First-principles data

Within PBE0-D3(BJ)//ωB97X-D3(BJ), the gas-phase dissociative ionization e⁻ + TaS2 → TaS⁺ + S + 2 e⁻ (remark: not checked against measurements; a ground state's spin is unsure) is found to have a 0 K thermochemical limit for the reaction of 12.78 eV.
Within LAK ΔSCF on r2SCAN geometries, a Hf atom (bonded to 7 O at 2.09 to 2.23 Å and 1 N at 2.66 Å; 2.6 Å into the amorphous HfO2 from the electrode's outer plane) in a stack of TiN(001)/amorphous HfO2/TiN(001) with an excess of 5.2 O atoms nm⁻² (remark: atoms' shifts narrowly missed their lab check; one small model of the interface; the stack has a lower, rebuilt form; the oxide's binding energies are probably too high) is found to have a Fermi-referenced Hf 4f binding energy of the solid minus the vacuum-referenced value for HfF4 gas of -8.69 eV.